Computed values

a free-standing (110) film of 3 cation layers cut from tetragonal (P42/nmc) HfO2, indexed on a 3.6 × 3.6 × 5.2 Å cell, bare; r2SCAN+rVV10 (remark: not checked against measurements; the film left that phase as it relaxed, and what it became depends on the search); mean interplanar spacing of cation planes 1 and 2 over both film surfaces, indexed from each surface inwards: 2.714 Å
unsupported (011) nanosheet comprising 8 cationic layers of orthorhombic Pca21-Hf0.5Zr0.5O2, polar axis along c, alternating Hf and Zr planes, 3 NH3 adsorbed per 37 Å² surface cell on each side; r2SCAN+rVV10 (remark: not checked against measurements); interlayer separation Δz between cation planes 1 and 2 (plane 1 at the positive polar surface): 1.503 Å; interlayer separation Δz between cation planes 2 and 3 (plane 1 at the positive polar surface): 1.949 Å; interlayer separation Δz between cation planes 3 and 4 (plane 1 at the positive polar surface): 1.730 Å; interlayer separation Δz between cation planes 4 and 5 (plane 1 at the positive polar surface): 1.865 Å; interlayer separation Δz between cation planes 5 and 6 (plane 1 at the positive polar surface): 1.729 Å; interlayer separation Δz between cation planes 6 and 7 (plane 1 at the positive polar surface): 1.852 Å
free-standing (110) slab of tetragonal (P42/nmc) ZrO2 with 6 cation layers, (a, b, c) = (3.6, 3.6, 5.2) Å for indexing, 2:1 F-for-O exchange on both faces, 1 O replaced per face per 26 Å² cell; r2SCAN+rVV10 (remark: not checked against measurements; it may have no barrier to the lower form; only metastable); cation layer 1–2 spacing (numbering from the higher-E_vac side): 2.596 Å; cation layer 2–3 spacing (numbering from the higher-E_vac side): 2.542 Å; cation layer 3–4 spacing (numbering from the higher-E_vac side): 2.552 Å; cation layer 4–5 spacing (numbering from the higher-E_vac side): 2.540 Å; cation layer 5–6 spacing (numbering from the higher-E_vac side): 2.604 Å